DFT results

zinc-blende CdTe, (110) facet, 9.3 Å film by GGA-PBE → mean distance to the nearest neighbour 2.816 Å, distance between the film's outermost nuclei 7.503 Å, shortest distance between two atoms 2.810 Å
tantalum tungsten molybdenum silicide (TaWMoSi6) [Fmm2, #42], (100) facet, 9.1 Å film by r²SCAN → mean distance to the nearest neighbour 2.556 Å, distance between the film's outermost nuclei 6.986 Å, shortest distance between two atoms 2.493 Å
TiSiO4 [Cmmm], (100) surface, 12.6 Å film by GGA-PBE → mean distance to the nearest neighbour 1.786 Å, distance between the film's outermost nuclei 12.19 Å, shortest distance between two atoms 1.682 Å
chalcopyrite AgGaSe2 [I-42d], (110) surface, 4.2 Å film by GGA-PBEsol → mean distance to the nearest neighbour 2.393 Å, distance between the film's outermost nuclei 3.252 Å
CdZnO2 [P3m1], (11-20) surface, 10.1 Å film by GGA-PBEsol → mean distance to the nearest neighbour 1.987 Å, distance between the film's outermost nuclei 8.928 Å, shortest distance between two atoms 1.867 Å
titanium vanadium oxide (TiVO4) [P-421m, #113], (100) facet, 6.8 Å film by GGA-PBEsol → mean distance to the nearest neighbour 1.819 Å, distance between the film's outermost nuclei 6.452 Å, shortest distance between two atoms 1.740 Å
intermetallic AgCuIn4 [I422, #97], (100) facet, 6.8 Å film by GGA-PBEsol → mean distance to the nearest neighbour 2.722 Å, distance between the film's outermost nuclei 5.501 Å, shortest distance between two atoms 2.694 Å
AlAsInSb [R3m, #160], (11-20) facet, 4.3 Å film by GGA-PBEsol → mean distance to the nearest neighbour 2.531 Å, distance between the film's outermost nuclei 3.164 Å, shortest distance between two atoms 2.409 Å
zirconium molybdenum sulfide (ZrMo2S6) [Cm, #8], isolated sheet, 1 layer by PBE+D3(BJ) → mean distance to the nearest neighbour 2.427 Å, height between the outermost atoms 3.094 Å, lattice constant a 5.723 Å
intermetallic Mn2Fe3 [Fmmm, #69], (001) facet, 9.9 Å film by GGA-PBEsol → mean distance to the nearest neighbour 2.385 Å, distance between the film's outermost nuclei 7.851 Å, shortest distance between two atoms 2.383 Å
HfS2Se2Sn [Pm, #6], isolated sheet, 1 layer by PBE+D3(BJ) → mean distance to the nearest neighbour 2.582 Å, height between the outermost atoms 3.117 Å, lattice constant a 3.663 Å, lattice constant b 6.548 Å
GeNbSi3Ti [C2, #5], (100) facet, 6.3 Å film by GGA-PBEsol → mean distance to the nearest neighbour 2.563 Å, distance between the film's outermost nuclei 4.465 Å, shortest distance between two atoms 2.512 Å
cobalt nickel silicide (CoNiSi2) [P21, #4], (100) facet, 13.2 Å film by GGA-PBEsol → mean distance to the nearest neighbour 2.263 Å, distance between the film's outermost nuclei 12.39 Å, shortest distance between two atoms 2.190 Å
Ga2AlP2As [P3m1], (11-20) surface, 3.9 Å film by r²SCAN → mean distance to the nearest neighbour 2.305 Å, distance between the film's outermost nuclei 2.558 Å, shortest distance between two atoms 2.281 Å
strontium silver arsenide (SrAg4As2) [R-3m, #166], (10-11) facet, 11.8 Å film by GGA-PBE → mean distance to the nearest neighbour 2.714 Å, distance between the film's outermost nuclei 11.22 Å, shortest distance between two atoms 2.587 Å
PtPdSi2 [Pmn21], (010) surface, 5.6 Å film by GGA-PBEsol → mean distance to the nearest neighbour 2.398 Å, distance between the film's outermost nuclei 4.467 Å, shortest distance between two atoms 2.371 Å